First-principles data

V_Se+V_Se pair on adjacent sites of one surface sublayer in unsupported monolayer 1T-ZrSe2 by r2SCAN+rVV10 (remark: depends on the cell's size; not checked against measurements) => binding energy Eb for neutral defects (energy cost of separating the pair) -0.25 eV
amorphous SiO2 with 4.1 OH per nm², MoO2Cl2 adsorbed on a full inhibitor layer of 1,3-dimethylimidazol-2-ylidene (bound by IMe + H* → C5H9N2*; 0.7 per nm²), 1.45 nm² cell by transition-state theory on HSE06-D3(BJ)//r2SCAN+rVV10 (remark: not checked against measurements; one patch of a glass that a learned potential made; the slab has a lower form; with estimated vibrations) => Arrhenius activation energy of molecular desorption at 400 °C 1.55 eV, log10 of the molecular desorption rate constant in s⁻¹ at 250 °C 2.6, log10 of the molecular desorption rate constant in s⁻¹ at 400 °C 5.9, log10 of the molecular desorption rate constant in s⁻¹ at 550 °C 8.0